Calculated properties

formula  space group  system  theory  remark  result
amorphous In-Ga-Zn oxide (In:Ga:Zn = 3:1:2)  -  O atom (bonded to 2 In and 1 Ga; 3.02 Å from the defect) at an O vacancy holding one H (charge +1; as H on metal; the missing O was bonded to 4 In; nearest metals In at 2.0 Å, In at 2.3 Å, In at 2.4 Å, In at 2.4 Å and In at 3.4 Å)  r2SCAN meta-GGA  not checked against measurements; a learned potential made the glass; the structure isn't a minimum in HSE06; includes a lasting rearrangement of the glass; without the cell's charged background, about 0.2 eV higher per unit of positive charge; with the core hole its sign may differ  initial-state ΔBE(O 1s) vs. the O mean in the defect-free film -0.13 eV; initial-state oxygen 1s core-electron binding energy minus that of the same atom without the defect 0.23 eV
α-quartz SiO2  P3221  S_O-V_O associate, spin state with total moment 1 μB for defect charge -1 and 0 μB for defect charge -2, metastable form of the defect at charge -1  r2SCAN meta-GGA  the same atoms are lower as another defect; it has rearranged away from the named sites; one vibration describes it poorly; from an extrapolated curve; such barriers missed their lab check, and real ones can be far lower  electron capture barrier from Marcus theory (initial charge state -1) 0.39 eV; non-radiative hole-capture barrier by Marcus theory, starting from charge state -2 1.38 eV
vapor-phase elimination of atomic F from CF3CH2OCF2CHF2 to give CHF2CFOCH2CF3  -  parent molecule: 1,1,2,2-tetrafluoroethyl 2,2,2-trifluoroethyl ether  PBE0-D3(BJ)//ωB97X-D3(BJ)  not checked against measurements  bond dissociation energy D_0 5.06 eV
Si(100)-(2×1):H with one H per dimer atom  -  etch step (*Si)2(*SiH)SiF + HF(g) + H2O(g) → (*Si)2SiF2 + *SiH2 + H2O(g) (HF breaking the Si-Si dimer bond, with H2O as the proton's relay; biaxially strained by -2%), simulation cell of 1.14 nm²  RPBE//r2SCAN+rVV10  not checked against measurements  coadsorption energy E_coads of both reactant molecules (negative = bound) -0.30 eV; ΔE_rxn with reactants and products at infinite separation -0.89 eV; relative energy of the adsorbed product state (separated reactants = 0) -0.83 eV; desorption energy of the gas-phase product -0.06 eV
4H-SiC  -  As_Si-O_i associate, 4H polytype, charge -1, on the Si site with 4 C at 1.88 to 1.89 Å, atom: As with 4 C at 1.94 Å, part of the defect  PBEsol ΔSCF on r2SCAN geometries  such values missed their lab check  As 3d XPS chemical shift vs. As on the Si site (q = +1) -0.79 eV
H_i in a melt-quenched a-InGaZnO4 model, dT/dt = -3 K/ps during the quench  -  number of atoms: 168, sample index: 4  HISS  a learned potential made the glass; the activation energy is too high, to judge by measurements  long-range migration enthalpy Em from the ground-state site, q = +1 1.36 eV
a-InGaZnO (In:Ga:Zn = 1:3:2)  -  O atom (bonded to 1 In, 1 Ga and 1 Zn; 2.78 Å from the defect) at an O vacancy holding one H (charge +1; as H on metal; the missing O was bonded to 2 Ga and 1 Zn; nearest metals Ga at 1.7 Å, Zn at 1.9 Å, Ga at 2.1 Å, Ga at 2.9 Å and In at 3.5 Å)  LAK on r2SCAN geometries  such values missed their lab check; a learned potential made the glass  electric quadrupole coupling constant C_Q of the O-17 nucleus 4.34 MHz
Sn_6 cluster on hydroxylated α-Al2O3(0001) with 15.3 bridging OH groups per nm²  -  most stable structure located, not reacted with the substrate  r2SCAN+rVV10  this method missed its lab check; may include a change of the surface itself  detachment energy of one atom to an isolated adatom 2.24 eV
gas-phase reaction SeMe(SiMe3) → SeMe + SiMe3  -  -  PBE0-D3(BJ)  -  enthalpy of bond dissociation at 298 K 321.9 kJ mol⁻¹; reaction entropy ΔSr (298 K, 1 bar) 160 J/(mol K)
Ruddlesden-Popper Ca2ZrO4  -  stress-free, space group Pbca, the ideal Ruddlesden-Popper cell's axes a ≤ b  DFT-LDA  the same calculation in r2SCAN+rVV10 missed its lab check  soft-mode frequency along the a axis 100 cm-1; b-axis soft-mode frequency 100 cm-1; polar soft-mode frequency ωSM along c 199 cm-1; soft-mode fraction of the ionic dielectric constant along a 0.13; b-axis soft-mode contribution normalized to the b-axis ionic dielectric constant 0.13; fraction of the c-axis ionic permittivity due to the soft mode 0.27
hydroxylated m-ZrO2(-111) (4.5 μ-OH per nm²)  -  band of the antisymmetric Mo-O stretch of O bonded to Mo and Zr (2 modes per cell) at the reacting site after the step O-H* + MoO2Cl2 → O-MoO2Cl* + HCl, in-plane cell area of 1.3 nm²  r2SCAN+rVV10  such values missed their lab check in r2SCAN+rVV10; the product may have lower forms  lowest harmonic frequency in the band 818 cm-1; harmonic wavenumber of the highest mode in the band 833 cm-1; harmonic frequency (E ⊥ surface) 832 cm-1; harmonic frequency ω as probed by a surface-parallel IR field 824 cm-1
the aqueous equilibrium [Mg(H2O)6]²⁺ + C5H7O2⁻ ⇌ [Mg(C5H7O2)(H2O)4]⁺ + 2 H2O  -  ligand, in any protonation state: acetylacetonate  PBE0-D3(BJ)/SMD//B3LYP-D4 with no outer waters  the same calculation in ωB97M-V/SMD missed its lab check; the method's mean absolute error on like measurements is 8.8 log units  log stability constant (log₁₀ K) at 25 °C 12.3
surface reaction CH2CO_ads → CH2C_ads + O_ads on single-crystal Ru(0001)  -  -  harmonic transition-state theory on optB88-vdW//rev-vdW-DF2  the same calculation in rev-vdW-DF2 missed its lab check on barriers  200 °C forward rate constant, log10(k/s⁻¹) 2.6; 300 °C forward rate constant, log10(k/s⁻¹) 4.4; 400 °C forward rate constant, log10(k/s⁻¹) 5.7; log10 of the site-normalized backward rate constant in s⁻¹ at unit coverages, 300 °C -5.0; log10 of the probability of reaction per surface impingement from the gas at 300 °C 0.0
gas-phase reaction [BHMe2]2 → 2 BHMe2  -  -  r2SCAN-D4//PBE0-D3(BJ)  not checked against measurements  ΔH_298K of dissociation 107.0 kJ mol⁻¹
Rh_i in amorphous Si3N4  -  EF at midgap  HSE06 on r2SCAN geometries  not checked against measurements; a learned potential made the glass; no lower charge was tried; the guest binds to a flaw of the glass in some cells  thermodynamically stable charge state -1 e
the gas-phase reaction GeH2(C2H4) → GeH2 + C2H4  -  -  a collision-limit estimate on PBE0-D3(BJ)  not checked against measurements  upper-limit estimate of log10(k∞ / s⁻¹) at T = 200 °C 7.0; upper-limit estimate of log10(k∞ / s⁻¹) at T = 300 °C 8.7; upper-limit estimate of log10(k∞ / s⁻¹) at T = 400 °C 9.9
BCl3 adsorbed on bare Ge(100), with buckled dimers (p(2×2))  -  coverage 0.78 per nm², intact  RPBE-D3//r2SCAN+rVV10  the same calculation in r2SCAN+rVV10 missed its lab check; partly dissociated, with a bond stretched by over 18%; at best metastable, as a reacted form is lower in r2SCAN+rVV10  binding energy to the surface (negative if bound) -0.70 eV
clean (110) surface of molybdenum  -  MoCl5 adsorbed on a full inhibitor layer of hexanethiol (bound by HexSH → C6H13* + S* + ½ H2; 2.6 per nm²), A = 1.54 nm² per cell  r2SCAN+rVV10  not checked against measurements; the adsorbed precursor is ionized, so this holds only at about one per cell  ΔE_ads for the molecularly adsorbed state (negative = stable) -2.01 eV
cubic Ag  Fm-3m  vacancy-mediated jump of one Al solute atom into an adjacent vacant Ag site, 2.9 Å hop along (0, 0.5, 0.5) in fractional coordinates  LAK + a wind-force scattering model  the same calculation in r2SCAN missed its lab check  electron-wind parameter K = ρZ_wind for I ∥ jump vector, counted negative when the wind drives the atom along the electron flow -393 μΩ cm
polar orthorhombic (Pca21) ZrO2 with Ga on 6.25% of the cation sites and compensating vacancies on 1.56% of the O sites  -  (001) film at 0% biaxial strain, one quasi-random Zr30Ga2O63 cell, single domain, axis 1 the long one and 3 along the polarization as counted from fluorite  r2SCAN+rVV10  not checked against measurements  piezoelectric modulus e33 -1.28 C/m2; piezoelectric modulus e31 -1.23 C/m2; piezoelectric modulus e32 -1.96 C/m2; piezoelectric modulus e15 -0.18 C/m2; piezoelectric modulus e24 0.99 C/m2
cyclo[CCCH(O)CHCH]* → CCHCHCH(C)O* on Ir(211)  -  -  optB88-vdW//rev-vdW-DF2  the same calculation in rev-vdW-DF2 missed its lab check  ETS − EIS, with the adsorbed reactant as initial state 0.90 eV
tetragonal Al2Cu  I4/mcm  point defect C_i, most favorable C site, 4-fold coordinated by Al, μ_C = μ(diamond)  r2SCAN meta-GGA  not checked against measurements  E_sol (no ZPE) 1.12 eV
monoclinic HfO2(001) slab supported on non-crystalline SiO2  -  O vacancy (charge +2; 1.8 Å into the monoclinic HfO2 from the interface; nearest its centre are O at 1.5 Å, O at 2.2 Å and Hf at 2.2 Å) in a stack  PBEsol on HSE06 geometries  atoms' shifts narrowly missed their lab check; one small model of the interface; atoms move off their sites  defect-induced initial-state O 1s CLS of a single atom at 1.5 Å from the centre of the defect 1.88 eV; defect-induced ΔEB(O 1s) (initial state, one atom 2.2 Å from the defect center, lower of 2 distinct values there) 0.82 eV; initial-state O 1s core-electron binding energy shift (ΔCEBE) induced by the defect on one atom lying 2.2 Å from its centre, the higher in value of 2 classes at that radius 1.19 eV; defect-induced initial-state Hf 4f CLS of a single atom at 2.2 Å from the centre of the defect 0.78 eV; defect-induced initial-state Hf 4f CLS of a single atom at 2.3 Å from the centre of the defect 1.25 eV; defect-induced initial-state Hf 4f CLS of a single atom at 2.4 Å from the centre of the defect 0.61 eV
gas-phase reaction TiI3 → TiI2 + I  -  -  PBE0-D3(BJ)  -  r(Ti-I), leaving ligand, reactant geometry 2.552 angstrom; total Wiberg-Mayer bond order to the leaving ligand 1.07; compliance-based force constant of the bond that breaks 167 N/m; atoms-in-molecules (AIM) charge on the leaving ligand in the reactant -0.53 e; non-ZPE-corrected dissociation energy to fragments in their unrelaxed geometries 326 kJ mol⁻¹
cubic Pt7Li  Fm-3m  (001)-oriented single crystal, current in the (001) plane at 90° to [110], completely diffuse boundary scattering at the surfaces  r2SCAN + a Boltzmann size-effect model  not checked against measurements; its bulk resistivity comes from a calculation that missed its lab check  ρ_film (5 nm, 295 K) 16.6 μΩ cm; ρ_film (10 nm, 295 K) 14.0 μΩ cm; ρ_film (20 nm, 295 K) 12.5 μΩ cm
aqueous reaction HF + [BF2(OH)(OSiH3)]⁻ → [BF3(OH)]⁻ + SiH3(OH)  -  un-ionized molecules at 1 M in pure water, without explicit solvation  PBE0-D3(BJ)/SMD//B3LYP-D4  ωB97M-V favors borates' fluorination far too much, to judge by measurements; the continuum hydrates HF too weakly; continuum solvation is poor at so high a charge  Gibbs free energy change for the reaction at 25 °C -46.5 kJ mol⁻¹
pristine rhodium (111) substrate  -  Si atom (in C4H13NSi2; bonded to N and C, and to 3 Rh of the surface) of reacted SiMe3(NHSiMe3) (split into C4H13NSi2 (on Rh) and 2 × CH3 (on Rh)), surface coverage 1.01 nm⁻²  r2SCAN ΔSCF on r2SCAN+rVV10 geometries  not checked against measurements; other products may be lower  core-level Si 2p3/2 binding-energy shift (relative to Si bonded to N and 3 C in gaseous SiMe3(NHSiMe3), after adding the adsorbate-free surface's work function) -0.73 eV; initial-state part of the Si 2p3/2 shift (relative to Si bonded to N and 3 C in gaseous SiMe3(NHSiMe3), after adding the adsorbate-free surface's work function) 2.24 eV; final-state (screening) part of the Si 2p3/2 shift (relative to Si bonded to N and 3 C in gaseous SiMe3(NHSiMe3), after adding the adsorbate-free surface's work function) -2.97 eV
reaction TaH3(cyclo[CCHCHCHCH])(Cp)* → TaH3(Cp)* + cyclo[CCHCHCHCH]* on Si-terminated TaSi2(10-12)  -  -  optB88-vdW//rev-vdW-DF2  the same calculation in rev-vdW-DF2 missed its lab check; the barrier may be too low, as DFT didn't follow the whole path  ETS − EIS, with the adsorbed reactant as initial state 0.55 eV
amorphous Si3N4 with 4.3×10¹⁴ cm⁻² NH2 and 4.3×10¹⁴ cm⁻² NH  -  reaction Mo(CO)6 → MoC6O6(NH2)* (in which the surface's Si-N bond parts, with what it took from the surface in brackets) at a full inhibitor layer of CF3COOH (bound by CF3COOH + NH2* → C2O2F3* + NH3; 3.4 per nm²), less one molecule per cell,, A = 1.16 nm² per cell  HSE06-D3(BJ)//r2SCAN+rVV10  not checked against measurements; its edge-sharing tetrahedra may be unusually reactive; one patch of a glass that a learned potential made; the slab has a lower form  TS energy relative to separated reactants 1.63 eV; activation barrier relative to the adsorbed state 2.29 eV; transition-state energy difference between the inhibited and uninhibited surfaces (inhibited − uninhibited, each at its best site) 0.75 eV; reaction energy to the adsorbed products, relative to the separated reactants -0.18 eV
reaction TaF(NH2)(g) + e⁻ → Ta(NH2)⁺(g) + F(g) + 2e⁻  -  -  CCSD(T)//ωB97X-D3(BJ)  not checked against measurements; a ground state's spin is unsure  thermochemical threshold at 0 K 13.52 eV
(100) facet of HfF4  -  ligand transfer F* + Hacac → acac* + HF, which hands acac to a top Hf atom (originally bonded to 6 F), surface area of 1.52 nm² per cell  transition-state theory on r2SCAN+rVV10  this method missed its lab check on barriers; the products lie above the transition state  log10 k_ads→TS (s⁻¹) at 150 °C, adsorbed state as reactant 6.5; log10 k_ads→TS (s⁻¹) at 250 °C, adsorbed state as reactant 7.7; log10 k_ads→TS (s⁻¹) at 350 °C, adsorbed state as reactant 8.6
a single Mo adatom at a close-packed step of Cu(100)  -  -  transition-state theory on r2SCAN+rVV10  this method missed its lab check on barriers; the adatom is metastable, as it's lower once it enters or rearranges the surface; the prefactor is assumed, and may be tenfold off  exchange-mediated step-descent rate per path, 25 °C 3800 s⁻¹; exchange-mediated step-descent rate per path, 100 °C 230000 s⁻¹; exchange-mediated step-descent rate per path, 250 °C 2.4e+07 s⁻¹; exchange-mediated step-descent rate per path, 400 °C 3.2e+08 s⁻¹